unsaturated bond on a C atom bonded to three Si atoms, close to the interface of SiO2 on the polar faces of 4H-SiC, model 4, 4H-SiC(000-1) C-face/SiO2, interface no. 2, 0.9 Å on the semiconductor side; hybrid DFT (HSE06) (remark: one site in one model; this method failed its lab check); optical charge-transition level from charge 0 to -1, relative to the 4H-SiC VBM: 2.11 eV; E(q = -1, geometry of q = 0) − E(q = -1, relaxed geometry): 0.57 eV; optical charge-transition level from charge -1 to 0, relative to the 4H-SiC VBM: 0.97 eV; E(q = 0, geometry of q = -1) − E(q = 0, relaxed geometry): 0.57 eV; offset ΔQ of the potential energy minima in the configuration coordinate diagram, 0/-1: 1.1 amu^½ Å